Nb1 O8 Ti1 W2 [No. 44] by DFT (r2SCAN) => unit cell dimension a 6.847 Å, lattice parameter b 6.878 Å, lattice parameter c 5.716 Å, density 7.853 g cm⁻³, average distance from each atom to its closest neighbor 1.970 Å, minimum nearest-neighbour distance 1.915 Å
Fr4RbBr5 [Immm] by hybrid DFT (HSE06) => unit cell dimension a 5.214 Å, lattice parameter b 7.419 Å, lattice parameter c 26.21 Å, density 4.510 g cm⁻³, average distance from each atom to its closest neighbor 3.655 Å, minimum nearest-neighbour distance 3.551 Å
Be1 Cd2 Mg1 Te4 [No. 1], P replacing Te (site 1 of 4), 1 in 16 by DFT (r2SCAN) => unit cell dimension a 4.360 Å, lattice parameter b 7.715 Å, lattice parameter c 7.708 Å, average distance from the dopant site to its nearest neighbor 2.124 Å, relative change in volume per atom -2.418 %
orthorhombic InS [No. 58], Pt replacing In, 1 in 16 by DFT (PBEsol) => unit cell dimension a 3.910 Å, lattice parameter b 11.22 Å, lattice parameter c 3.922 Å, mean dopant-site bond length (CN = 4) 2.413 Å, relative change in volume per atom -6.667 %
I1 K5 O2 Pd1 [No. 123], Ba replacing K (14-fold site), 1 in 20 by DFT (r2SCAN) => unit cell dimension a 5.330 Å, lattice parameter c 9.208 Å, mean dopant-site bond length (CN = 2) 2.437 Å, relative change in volume per atom 0.801 %
Co5Pt2Ni [R3m], Cu substituting for Co (site 3 of 5), 20% Cu by DFT (r2SCAN) => unit cell dimension a 2.606 Å, lattice parameter c 50.49 Å, mean dopant-site bond length (CN = 12) 2.576 Å, relative change in volume per atom 0.895 %
F6 Fe1 Hf1 [No. 225] by DFT (r2SCAN) => unit cell dimension a 8.067 Å
Fr1 Mn1 Sb1 [No. 129] by DFT (r2SCAN) => unit cell dimension a 4.777 Å, lattice parameter c 9.455 Å